DFT results

Compound	Symmetry	System	Method	Remark	Result	expt.
gallium aluminum nitride Ga₅AlN₆	#8	-	BLYP+D3(BJ)	-	volume per atom 11.5 Å³/atom	-
CsCl-type ZnTi	-	-	DFT-LDA	-	volume per atom 14.3 Å³/atom	-
tantalum niobium oxide TaNbO₅	#6	uniaxially strained by -0.75% along [001]	DFT (PBE)	doubtful	electron effective mass m* 0.62 m_e	-
scandium niobate	#4	-	DFT (PBE)	-	formation energy -3.07 eV per atom	-
kotoite (Mg₃B₂O₆)	-	-1.5% biaxial strain parallel to (010)	DFT (PBEsol)	-	longest center-to-vertex distance in the Mg coordination polyhedron 2.118 angstrom; strain perpendicular to the (010) plane 0.923 %	-
2H-SiGe	-	uniaxially strained by -2.25% along [1-100]	r2SCAN meta-GGA	-	calculated E_gap 0.31 eV	Si0.5Ge0.5 (alloy, amorphous): optical gap 1.43 eV (film, hydrogenated a-Si,Ge:H, about 50 at.% Ge, magnetron sputtered, Tauc plot)
gallium	#220	-	r2SCAN meta-GGA	-	length of lattice vector a 5.979 angstrom; crystallographic density Dx 6.501 g/cm^3; average distance from each atom to its closest neighbor 2.796 angstrom; shortest Ga–neighbor distance in the first coordination shell 2.796 angstrom; longest center-to-vertex distance in the Ga coordination polyhedron 2.796 angstrom	Ga (face-centred orthorhombic, Cmce): density 5.91 g/cm³ (293 K)
V4InC3	P63/mmc	-	PET-OMAD-S (machine-learned potential)	-	lowest optical phonon frequency at Γ (imaginary shown as negative) 57.36 cm-1	-